First-principles data

DFT-PBEsol gives Hg4Na4TeSe3 [Cm, no. 8] an effective mass of electrons of 0.23 m_0.

DFT-PBEsol gives Ga2CuLiSe2S2 [C2, no. 5] an effective mass of electrons of 0.16 m_0.

DFT-r2SCAN gives the sodium silver scandium chloride Na2AgScCl6 [R-3, no. 148] an effective mass of electrons of 1.62 m_0.

DFT-PBEsol gives Sr2Ca4TeSe5 [C2/m] (remark: doubtful: it relaxed to a cell whose proportions differ from the given one's by over 8%) an effective mass of electrons of 0.37 m_0.

DFT-PBEsol gives the barium silver bismuth selenide Ba2Ag5BiSe6 [C2/m, no. 12] an effective mass of electrons of 0.44 m_0.

DFT-PBEsol predicts that the aluminum tin telluride Al2SnTe [I-42d, no. 122] (remark: doubtful) has an effective mass of electrons of 0.17 m_0.

DFT-PBEsol gives KLiBe2P2 [P-3m1] an effective mass of electrons of 0.49 m_0.

DFT-PBEsol predicts that lithium metastannate [Cmmm, no. 65] has an effective mass of electrons of 0.34 m_0.

DFT-PBEsol predicts that La2CuPS5 [Ima2] (remark: doubtful) has an effective mass of electrons of 0.55 m_0.

DFT-PBEsol predicts that the sodium lithium antimonide Na2LiSb [P6_3/mmc, no. 194] has an effective mass of electrons of 0.11 m_0.

HISS predicts that AgHfVO5 [C2/c] (remark: doubtful) has an effective mass of electrons of 1.14 m_0.

r2SCAN+D4 gives zinc gallium oxide [Imma, no. 74] an effective mass of electrons of 0.25 m_0.